First-principles data

compound	symmetry	method	result
Ca6 Ge2 O1	Fm3̄m	r²SCAN with spin–orbit coupling	spin-splitting energy ΔE (VB) 0.00 meV; k-linear spin-splitting coefficient of the valence band 0.00 eV Å; spin splitting of the conduction band 0.00 meV; CB spin-splitting coefficient α 0.00 eV Å
Cs4 Hg1 Sb2	R3̄m	r²SCAN with spin–orbit coupling	spin-splitting energy ΔE (VB) 0.00 meV; k-linear spin-splitting coefficient of the valence band 0.00 eV Å; spin splitting of the conduction band 0.00 meV; CB spin-splitting coefficient α 0.00 eV Å
C₇H₁₂AgNO₃S	C2	r²SCAN with spin–orbit coupling	spin-splitting energy ΔE (VB) 0.00 meV; k-linear spin-splitting coefficient of the valence band 0.10 eV Å; spin splitting of the conduction band 0.00 meV
Al2 As3 Cs3	P2₁/m	r²SCAN with spin–orbit coupling	spin-splitting energy ΔE (VB) 0.00 meV; k-linear spin-splitting coefficient of the valence band 0.00 eV Å; spin splitting of the conduction band 0.00 meV; CB spin-splitting coefficient α 0.00 eV Å
Bi1 Rh1 Te1	P2₁3	r²SCAN with spin–orbit coupling	spin-splitting energy ΔE (VB) 120 meV; spin splitting of the conduction band 18 meV
Ca₂Al₂O₅ (dicalcium aluminate)	Ima2	r²SCAN with spin–orbit coupling	spin-splitting energy ΔE (VB) 0.00 meV; spin splitting of the conduction band 0.00 meV
Ba2(Se2O5)(SeO3)	P-1	r²SCAN with spin–orbit coupling	spin-splitting energy ΔE (VB) 0.00 meV; k-linear spin-splitting coefficient of the valence band 0.00 eV Å; spin splitting of the conduction band 0.00 meV; CB spin-splitting coefficient α 0.00 eV Å
O14 P5 Sb1	Pnma	r²SCAN with spin–orbit coupling	spin-splitting energy ΔE (VB) 0.00 meV; k-linear spin-splitting coefficient of the valence band 0.00 eV Å; spin splitting of the conduction band 0.00 meV; CB spin-splitting coefficient α 0.00 eV Å
PtS₂ (platinum(IV) sulfide)	R3̄m	r²SCAN with spin–orbit coupling	spin-splitting energy ΔE (VB) 0.00 meV; k-linear spin-splitting coefficient of the valence band 0.00 eV Å; spin splitting of the conduction band 0.00 meV; CB spin-splitting coefficient α 0.00 eV Å
Mg1 O6 Se1 Zn2	C2/c	r²SCAN with spin–orbit coupling	spin-splitting energy ΔE (VB) 0.00 meV; k-linear spin-splitting coefficient of the valence band 0.00 eV Å; spin splitting of the conduction band 0.00 meV; CB spin-splitting coefficient α 0.00 eV Å
Cr2 La1 O8 Tl1	P4/nnc	r²SCAN with spin–orbit coupling	spin-splitting energy ΔE (VB) 0.00 meV; k-linear spin-splitting coefficient of the valence band 0.00 eV Å; spin splitting of the conduction band 0.00 meV; CB spin-splitting coefficient α 0.00 eV Å
K2SnSe3	P-1	r²SCAN with spin–orbit coupling	spin-splitting energy ΔE (VB) 0.00 meV; k-linear spin-splitting coefficient of the valence band 0.00 eV Å; spin splitting of the conduction band 0.00 meV; CB spin-splitting coefficient α 0.00 eV Å
Mg1 N2 Th1	Pnma	r²SCAN with spin–orbit coupling	spin-splitting energy ΔE (VB) 0.00 meV; k-linear spin-splitting coefficient of the valence band 0.00 eV Å; spin splitting of the conduction band 0.00 meV; CB spin-splitting coefficient α 0.00 eV Å
Hg1 Pd1 Se2	C2/m	r²SCAN with spin–orbit coupling	spin-splitting energy ΔE (VB) 0.00 meV; k-linear spin-splitting coefficient of the valence band 0.00 eV Å; spin splitting of the conduction band 0.00 meV; CB spin-splitting coefficient α 0.00 eV Å
Cs1 F6 Mg1 Rh1	Imma	r²SCAN with spin–orbit coupling	spin-splitting energy ΔE (VB) 0.00 meV; k-linear spin-splitting coefficient of the valence band 0.00 eV Å; spin splitting of the conduction band 0.00 meV; CB spin-splitting coefficient α 0.00 eV Å
Ca2PbCl6	P-31m	r²SCAN with spin–orbit coupling	spin-splitting energy ΔE (VB) 0.00 meV; k-linear spin-splitting coefficient of the valence band 0.00 eV Å; spin splitting of the conduction band 0.00 meV; CB spin-splitting coefficient α 0.00 eV Å
Bi2 Ca1 Hf1 O6	R3	r²SCAN with spin–orbit coupling	spin-splitting energy ΔE (VB) 32 meV; spin splitting of the conduction band 420 meV; CB spin-splitting coefficient α 1.3 eV Å
LaAtBr2	P21/m	r²SCAN with spin–orbit coupling	spin-splitting energy ΔE (VB) 0.00 meV; k-linear spin-splitting coefficient of the valence band 0.00 eV Å; spin splitting of the conduction band 0.00 meV; CB spin-splitting coefficient α 0.00 eV Å
La5 Na1 Se8	I4̄	r²SCAN with spin–orbit coupling	spin-splitting energy ΔE (VB) 0.00 meV; spin splitting of the conduction band 0.00 meV
C₃₂H₂₄N₆O₂	P1̄	r²SCAN with spin–orbit coupling	spin-splitting energy ΔE (VB) 0.00 meV; k-linear spin-splitting coefficient of the valence band 0.00 eV Å; spin splitting of the conduction band 0.00 meV; CB spin-splitting coefficient α 0.00 eV Å
Al2 O12 P3 Rb3	Cmc2₁	r²SCAN with spin–orbit coupling	spin-splitting energy ΔE (VB) 2 meV; spin splitting of the conduction band 0.00 meV
GeSi2Se6	C2/c	r²SCAN with spin–orbit coupling	spin-splitting energy ΔE (VB) 0.00 meV; k-linear spin-splitting coefficient of the valence band 0.00 eV Å; spin splitting of the conduction band 0.00 meV; CB spin-splitting coefficient α 0.00 eV Å
NaTaOCl4	C2	r²SCAN with spin–orbit coupling	spin-splitting energy ΔE (VB) 1 meV; spin splitting of the conduction band 0.00 meV
C₈H₃₆N₄O₁₆P₄	P1̄	r²SCAN with spin–orbit coupling	spin-splitting energy ΔE (VB) 0.00 meV; k-linear spin-splitting coefficient of the valence band 0.00 eV Å; spin splitting of the conduction band 0.00 meV; CB spin-splitting coefficient α 0.00 eV Å
(NH4)3Ga2(PO4)3	C2/c	r²SCAN with spin–orbit coupling	spin-splitting energy ΔE (VB) 0.00 meV; k-linear spin-splitting coefficient of the valence band 0.00 eV Å; spin splitting of the conduction band 0.00 meV; CB spin-splitting coefficient α 0.00 eV Å
CH₈BeF₄LiNO	P2₁/c	r²SCAN with spin–orbit coupling	spin-splitting energy ΔE (VB) 0.00 meV; k-linear spin-splitting coefficient of the valence band 0.00 eV Å; spin splitting of the conduction band 0.00 meV; CB spin-splitting coefficient α 0.00 eV Å
Cs1 Na1 O8 Tc2	R3̄m	r²SCAN with spin–orbit coupling	spin-splitting energy ΔE (VB) 0.00 meV; k-linear spin-splitting coefficient of the valence band 0.00 eV Å; spin splitting of the conduction band 0.00 meV; CB spin-splitting coefficient α 0.00 eV Å
Po1 Se6 Sn2	C2/m	r²SCAN with spin–orbit coupling	spin-splitting energy ΔE (VB) 0.00 meV; k-linear spin-splitting coefficient of the valence band 0.00 eV Å; spin splitting of the conduction band 0.00 meV; CB spin-splitting coefficient α 0.00 eV Å
Ba2 F1 N1	P3̄m1	r²SCAN with spin–orbit coupling	spin-splitting energy ΔE (VB) 0.00 meV; k-linear spin-splitting coefficient of the valence band 0.00 eV Å; spin splitting of the conduction band 0.00 meV; CB spin-splitting coefficient α 0.00 eV Å
LiCaAlN2	P21/c	r²SCAN with spin–orbit coupling	spin-splitting energy ΔE (VB) 0.00 meV; k-linear spin-splitting coefficient of the valence band 0.00 eV Å; spin splitting of the conduction band 0.00 meV; CB spin-splitting coefficient α 0.00 eV Å
Br2 Pd1 Se1	P1̄	r²SCAN with spin–orbit coupling	spin-splitting energy ΔE (VB) 0.00 meV; k-linear spin-splitting coefficient of the valence band 0.00 eV Å; spin splitting of the conduction band 0.00 meV; CB spin-splitting coefficient α 0.00 eV Å
F5 Ga1 Sr1	I4/m	r²SCAN with spin–orbit coupling	spin-splitting energy ΔE (VB) 0.00 meV; k-linear spin-splitting coefficient of the valence band 0.00 eV Å; spin splitting of the conduction band 0.00 meV; CB spin-splitting coefficient α 0.00 eV Å